DFT results

An O atom (neighbours Zn at 1.90 Å (which has 4 O), Zn at 1.94 Å (5 O), Zn at 1.97 Å (4 O); 2.48 Å from the defect) at interstitial H (charge 0; as H on metal; nearest metals Zn at 1.7 Å, Zn at 1.8 Å, Zn at 2.4 Å, Zn at 2.7 Å and Zn at 3.4 Å) in amorphous gallium-zinc oxide (1:5 Ga:Zn) was studied in HSE06 on r2SCAN geometries (remark: a learned potential made the glass; the structure isn't a minimum in HSE06; this form is never the stable one in HSE06), where its Fermi contact coupling A_iso of ¹⁷O equals -22.0 MHz, its ¹⁷O hyperfine coupling A_xx (smallest-magnitude principal value) equals 7.4 MHz, its principal ¹⁷O HFCC (middle in magnitude) equals 8.1 MHz and its principal ¹⁷O hyperfine coupling constant of largest magnitude equals -81.4 MHz. An O atom (neighbours Ga at 1.79 Å (which has 3 O), In at 2.12 Å (5 O), In at 2.22 Å (7 O); 2.72 Å from the defect) at an O vacancy (charge +1; the missing O was bonded to 2 Ga; nearest metals Ga at 1.7 Å, Ga at 1.9 Å, Ga at 2.6 Å, In at 3.3 Å and In at 3.6 Å) in amorphous indium-gallium oxide (1:2 In:Ga) was studied in HSE06 on r2SCAN geometries (remark: not checked against measurements; a learned potential made the glass; this form is never the stable one in HSE06), where its Fermi contact coupling A_iso of ¹⁷O equals -43.6 MHz, its ¹⁷O hyperfine coupling A_xx (smallest-magnitude principal value) equals -28.4 MHz, its principal ¹⁷O HFCC (middle in magnitude) equals -29.5 MHz and its principal ¹⁷O hyperfine coupling constant of largest magnitude equals -72.8 MHz. Within HSE06 on r2SCAN geometries, an O atom (neighbours Ga at 1.94 Å (which has 5 O), Zn at 1.99 Å (4 O), Zn at 2.11 Å (5 O), In at 2.13 Å (4 O); 3.24 Å from the defect) at an O vacancy (charge +1; the missing O was bonded to 3 In; nearest metals In at 1.9 Å, In at 2.1 Å, In at 2.7 Å, Zn at 3.2 Å and In at 3.6 Å) in amorphous In-Ga-Zn oxide (In:Ga:Zn = 3:1:1) (remark: not checked against measurements; a learned potential made the glass; this form is never the stable one in HSE06) is found to have a Fermi contact coupling A_iso of ¹⁷O of -26.8 MHz, a ¹⁷O hyperfine coupling A_xx (smallest-magnitude principal value) of -12.8 MHz, a principal ¹⁷O HFCC (middle in magnitude) of -13.0 MHz and a principal ¹⁷O hyperfine coupling constant of largest magnitude of -54.7 MHz. Within LAK on r2SCAN geometries, an O atom (neighbours Ga at 1.86 Å (which has 4 O), In at 2.13 Å (4 O), In at 2.44 Å (6 O), In at 2.44 Å (6 O); 2.93 Å from the defect) at an O vacancy (charge +1; the missing O was bonded to 3 In and 1 Ga; nearest metals In at 1.9 Å, In at 2.3 Å, In at 2.5 Å, Ga at 2.8 Å and In at 3.8 Å) in amorphous multicomponent oxide with In, Ga and Zn cations in a mole ratio of 3:2:1 (remark: not checked against measurements; a learned potential made the glass; it may ionize in a larger cell; this form is never the stable one in HSE06) is found to have a Fermi contact coupling A_iso of ¹⁷O of -53.1 MHz, a ¹⁷O hyperfine coupling A_xx (smallest-magnitude principal value) of -41.8 MHz, a principal ¹⁷O HFCC (middle in magnitude) of -42.1 MHz and a principal ¹⁷O hyperfine coupling constant of largest magnitude of -75.3 MHz. An O atom (neighbours Ga at 1.86 Å (which has 3 O), Ga at 1.95 Å (4 O), In at 2.16 Å (5 O); 1.93 Å from the defect) at an O vacancy holding one H (charge 0; as H on metal; the missing O was bonded to 1 In, 1 Ga and 1 Zn; nearest metals In at 2.0 Å, Zn at 2.1 Å, Ga at 2.5 Å, Ga at 3.2 Å and Zn at 3.5 Å) in amorphous In-Ga-Zn oxide (In:Ga:Zn = 1:2:1) was studied in LAK on r2SCAN geometries (remark: not checked against measurements; a learned potential made the glass; this form is never the stable one in HSE06), where its Fermi contact coupling A_iso of ¹⁷O equals -31.5 MHz, its ¹⁷O hyperfine coupling A_xx (smallest-magnitude principal value) equals -18.1 MHz, its principal ¹⁷O HFCC (middle in magnitude) equals -18.6 MHz and its principal ¹⁷O hyperfine coupling constant of largest magnitude equals -57.9 MHz. Within r²SCAN, an O atom (neighbours Ga at 1.83 Å (which has 3 O), Ga at 1.86 Å (4 O), Zn at 1.94 Å (4 O); 3.04 Å from the defect) at an O vacancy (charge +1; the missing O was bonded to 3 Ga; nearest metals Ga at 1.9 Å, Ga at 1.9 Å, Ga at 2.1 Å, Ga at 3.5 Å and Ga at 3.6 Å) in amorphous multicomponent oxide with In, Ga and Zn cations in a mole ratio of 1:3:2 (remark: not checked against measurements; a learned potential made the glass; this form is never the stable one in HSE06) is found to have a Fermi contact coupling A_iso of ¹⁷O of -58.7 MHz, a ¹⁷O hyperfine coupling A_xx (smallest-magnitude principal value) of -47.9 MHz, a principal ¹⁷O HFCC (middle in magnitude) of -48.7 MHz and a principal ¹⁷O hyperfine coupling constant of largest magnitude of -79.4 MHz. An O atom (neighbours Zn at 1.92 Å (which has 3 O), In at 2.12 Å (5 O), In at 2.22 Å (5 O), In at 2.33 Å (6 O); 2.38 Å from the defect) at an O vacancy holding two H (charge +1; as two H on metals; the missing O was bonded to 2 In and 2 Zn; nearest metals In at 2.0 Å, In at 2.2 Å, Zn at 2.2 Å, Zn at 2.3 Å and Ga at 3.4 Å) in amorphous InGaZnO₄ with a low mass density of 5.24 g cm⁻³ was studied in HSE06 on r2SCAN geometries (remark: a learned potential made the glass; this form is never the stable one in HSE06), where its Fermi contact coupling A_iso of ¹⁷O equals -28.7 MHz, its ¹⁷O hyperfine coupling A_xx (smallest-magnitude principal value) equals -4.2 MHz, its principal ¹⁷O HFCC (middle in magnitude) equals -4.5 MHz and its principal ¹⁷O hyperfine coupling constant of largest magnitude equals -77.3 MHz. An O atom (neighbours Ga at 1.78 Å (which has 3 O), In at 2.09 Å (6 O), In at 2.19 Å (6 O); 3.19 Å from the defect) at an O vacancy holding one H (charge 0; as H on metal; the missing O was bonded to 1 In and 2 Ga; nearest metals In at 1.9 Å, Ga at 2.0 Å, Ga at 2.3 Å, Ga at 3.2 Å and Ga at 3.6 Å) in amorphous indium-gallium oxide (1:5 In:Ga) was studied in HSE06 on r2SCAN geometries (remark: not checked against measurements; a learned potential made the glass; this form is never the stable one in HSE06), where its Fermi contact coupling A_iso of ¹⁷O equals -12.1 MHz, its ¹⁷O hyperfine coupling A_xx (smallest-magnitude principal value) equals -3.2 MHz, its principal ¹⁷O HFCC (middle in magnitude) equals -3.7 MHz and its principal ¹⁷O hyperfine coupling constant of largest magnitude equals -29.3 MHz. Within HSE06 on r2SCAN geometries, an O atom (neighbours Zn at 1.90 Å (which has 4 O), Zn at 2.06 Å (4 O), In at 2.23 Å (6 O), Zn at 2.26 Å (4 O); H at 2.28 Å; 2.28 Å from the defect) with the most spin in its sphere at interstitial H (charge 0; as H on metal; nearest metals Zn at 1.7 Å, Zn at 1.8 Å, In at 2.8 Å, Zn at 2.9 Å and Zn at 3.3 Å) in amorphous indium-zinc oxide (1:2 In:Zn) (remark: a learned potential made the glass; the structure isn't a minimum in HSE06; this form is never the stable one in HSE06) is found to have a Fermi contact coupling A_iso of ¹⁷O of -50.0 MHz, a ¹⁷O hyperfine coupling A_xx (smallest-magnitude principal value) of 2.0 MHz, a principal ¹⁷O HFCC (middle in magnitude) of 3.0 MHz and a principal ¹⁷O hyperfine coupling constant of largest magnitude of -156 MHz. Within LAK on r2SCAN geometries, an O atom (neighbours Ga at 1.79 Å (which has 4 O), Zn at 1.93 Å (3 O), Zn at 1.96 Å (4 O); 3.35 Å from the defect) at an O vacancy (charge +1; the missing O was bonded to 4 Zn; nearest metals Zn at 1.9 Å, Zn at 1.9 Å, Zn at 2.1 Å, Zn at 2.8 Å and Ga at 3.3 Å) in amorphous gallium-zinc oxide (1:1 Ga:Zn) (remark: not checked against measurements; a learned potential made the glass; this form is never the stable one in HSE06) is found to have a Fermi contact coupling A_iso of ¹⁷O of -45.1 MHz, a ¹⁷O hyperfine coupling A_xx (smallest-magnitude principal value) of -35.2 MHz, a principal ¹⁷O HFCC (middle in magnitude) of -35.8 MHz and a principal ¹⁷O hyperfine coupling constant of largest magnitude of -64.4 MHz. Within HSE06 on r2SCAN geometries, an O atom (neighbours Zn at 2.04 Å (which has 5 O), Zn at 2.05 Å (4 O), In at 2.22 Å (6 O), In at 2.31 Å (5 O), In at 2.61 Å (6 O); H at 2.25 Å; 2.25 Å from the defect) at interstitial H (charge 0; as H on metal; nearest metals Zn at 1.7 Å, Zn at 2.2 Å, Zn at 2.6 Å, In at 2.6 Å and Zn at 2.6 Å) in amorphous In-Zn oxide (In:Zn = 1:5) (remark: a learned potential made the glass; this form is never the stable one in HSE06) is found to have a Fermi contact coupling A_iso of ¹⁷O of -31.2 MHz, a ¹⁷O hyperfine coupling A_xx (smallest-magnitude principal value) of -15.4 MHz, a principal ¹⁷O HFCC (middle in magnitude) of -15.4 MHz and a principal ¹⁷O hyperfine coupling constant of largest magnitude of -62.8 MHz. An O atom (neighbours In at 2.10 Å (which has 6 O), Zn at 2.17 Å (5 O), In at 2.29 Å (5 O), In at 2.35 Å (4 O); 2.88 Å from the defect) at an O vacancy (charge +1; the missing O was bonded to 2 In and 2 Zn; nearest metals In at 2.3 Å, In at 2.3 Å, Zn at 2.7 Å, Zn at 3.1 Å and In at 3.7 Å) in amorphous In-Ga-Zn oxide (In:Ga:Zn = 2:1:2) was studied in r²SCAN (remark: not checked against measurements; a learned potential made the glass; it may ionize in a larger cell; this form is never the stable one in HSE06), where its Fermi contact coupling A_iso of ¹⁷O equals -73.0 MHz, its ¹⁷O hyperfine coupling A_xx (smallest-magnitude principal value) equals -65.0 MHz, its principal ¹⁷O HFCC (middle in magnitude) equals -66.0 MHz and its principal ¹⁷O hyperfine coupling constant of largest magnitude equals -89.0 MHz. Within HSE06 on r2SCAN geometries, an O atom (neighbours Ga at 1.86 Å (which has 4 O), Zn at 2.06 Å (4 O), In at 2.12 Å (3 O), In at 2.38 Å (6 O); 4.01 Å from the defect) at an O vacancy holding one H (charge 0; as H on metal; the missing O was bonded to 3 In; nearest metals In at 2.0 Å, In at 2.2 Å, In at 2.4 Å, Zn at 3.4 Å and Zn at 3.5 Å) in amorphous multicomponent oxide with In, Ga and Zn cations in a mole ratio of 3:1:2 (remark: not checked against measurements; a learned potential made the glass; it may ionize in a larger cell; this form is never the stable one in HSE06) is found to have a Fermi contact coupling A_iso of ¹⁷O of -116 MHz, a ¹⁷O hyperfine coupling A_xx (smallest-magnitude principal value) of -105 MHz, a principal ¹⁷O HFCC (middle in magnitude) of -105 MHz and a principal ¹⁷O hyperfine coupling constant of largest magnitude of -138 MHz. An O atom (neighbours Zn at 1.93 Å (which has 4 O), Zn at 1.94 Å (4 O), Zn at 1.97 Å (4 O), Zn at 1.98 Å (5 O); 2.41 Å from the defect) at interstitial H (charge 0; as H on metal; nearest metals Zn at 1.8 Å, Zn at 1.8 Å, In at 3.6 Å, In at 3.6 Å and Zn at 3.6 Å) in amorphous indium-zinc oxide (1:1 In:Zn) was studied in HSE06 on r2SCAN geometries (remark: a learned potential made the glass; this form is never the stable one in HSE06), where its Fermi contact coupling A_iso of ¹⁷O equals -48.0 MHz, its ¹⁷O hyperfine coupling A_xx (smallest-magnitude principal value) equals -21.0 MHz, its principal ¹⁷O HFCC (middle in magnitude) equals -21.0 MHz and its principal ¹⁷O hyperfine coupling constant of largest magnitude equals -100 MHz. Within r²SCAN, an O atom (neighbours Ga at 1.84 Å (which has 5 O), In at 2.08 Å (6 O), In at 2.25 Å (6 O); 2.83 Å from the defect) at interstitial H (charge 0; as H on metal; nearest metals In at 2.1 Å, Ga at 2.7 Å, In at 2.8 Å, In at 3.2 Å and Ga at 3.2 Å) in amorphous indium-gallium oxide (2:1 In:Ga) (remark: a learned potential made the glass; the structure isn't a minimum in HSE06; this form is never the stable one in HSE06) is found to have a Fermi contact coupling A_iso of ¹⁷O of -11.2 MHz, a ¹⁷O hyperfine coupling A_xx (smallest-magnitude principal value) of -4.0 MHz, a principal ¹⁷O HFCC (middle in magnitude) of -4.2 MHz and a principal ¹⁷O hyperfine coupling constant of largest magnitude of -25.4 MHz. Within HSE06 on r2SCAN geometries, an O atom (neighbours Zn at 2.03 Å (which has 4 O), In at 2.11 Å (5 O), Zn at 2.12 Å (4 O), Zn at 2.18 Å (5 O); 2.48 Å from the defect) at interstitial H (charge 0; as H on metal; nearest metals Zn at 1.9 Å, Zn at 2.2 Å, Zn at 2.7 Å, Zn at 2.7 Å and Zn at 2.9 Å) in amorphous indium-zinc oxide (1:3 In:Zn) (remark: a learned potential made the glass; this form is never the stable one in HSE06) is found to have a Fermi contact coupling A_iso of ¹⁷O of -24.5 MHz, a ¹⁷O hyperfine coupling A_xx (smallest-magnitude principal value) of -12.6 MHz, a principal ¹⁷O HFCC (middle in magnitude) of -13.0 MHz and a principal ¹⁷O hyperfine coupling constant of largest magnitude of -47.8 MHz.